Simulation summary

HSE06 ΔSCF on r²SCAN+rVV10 geometries gives a Ti atom (in Cl3Ti; bonded to 3 Cl, and to O of the surface) of the adsorbed product of the step O-H* + TiCl4 → O-TiCl3* + HCl on GaAs(110) surface with every topmost Ga capped by one OH and every topmost As by one H (coverage 0.74 per nm²) (remark: its lab check passed, but had no case like this; the surface is metastable, as it has a lower form; its calibration, in a metal, may not carry over; the product may have lower forms; less sure, as electrons probably drifted into a level that the hole pulls down; less sure for a transition metal in a compound) a Ti 2p3/2 core-level binding energy (CLBE, from the surface's pre-adsorption vacuum level, aligned to one measured peak) of 462.27 eV. PBEsol ΔSCF on r²SCAN+rVV10 geometries gives a surface Ti atom (bonded to 5 N, and to C of the adsorbate; level with the adsorbate-free surface's top heavy atom) beside intact adsorbed CF3 on bare (100) face of TiN (coverage 0.86 per nm²) (remark: its lab check passed, but had no case like this; its calibration, in a metal, may not carry over) a Ti 2p3/2 BE (vs. EF, one-point calibration to experiment) of 454.86 eV. r²SCAN ΔSCF on r²SCAN+rVV10 geometries gives a surface Ti atom (bonded to 4 O, and to S of the adsorbate; 1.5 Å below the adsorbate-free surface's top heavy atom) beside the adsorbed product of the step OH* + H2S → SH* + H2O on hydroxylated anatase TiO2(001), with 4.7 terminal OH per nm² (coverage 0.78 per nm²) (remark: its lab check passed, but had no case like this; the real surface's full reconstruction is left out; its calibration, in a metal, may not carry over; the product may have lower forms; less sure for a transition metal in a compound) a Ti 2p3/2 core-level binding energy (CLBE, from the surface's pre-adsorption vacuum level, aligned to one measured peak) of 463.01 eV. r²SCAN ΔSCF on r²SCAN+rVV10 geometries gives a Ti atom (bonded to 4 Br, and to O and Ir of the surface) of intact adsorbed TiBr4 on (2×2)-O_fcc/Ir(111) at θ_O = 0.25 (coverage 0.98 per nm²) (remark: its lab check passed, but had no case like this; its calibration, in a metal, may not carry over; at best metastable, as a reacted form is lower; a bond of the surface opens; less sure for a transition metal in a compound) a Ti 2p3/2 BE (vs. EF, one-point calibration to experiment) of 455.42 eV.